First-principles data

According to r2SCAN meta-GGA, interstitial F at the Si-terminated CoSi₂(111)/N-terminated WC-type TaN(0001) coincidence interface (A = 0.86 nm² per solute, coincidence lattice of 7:12 surface meshes, azimuthal rotation 10.9°, TaN strained by -2.2% and -2.2%) (remark: not checked against measurements; an idealized interface, with no sites tried inside the TaN; a lower structure may exist; the clean interface may be only metastable; the fracture surfaces are metastable; the conductor would break within itself first) has a free-surface segregation energy from its most stable form, which pushes one Co off its site into an interstice, in bulk CoSi2 (negative if bound) (solute on the CoSi2 fracture surface) of -3.18 eV.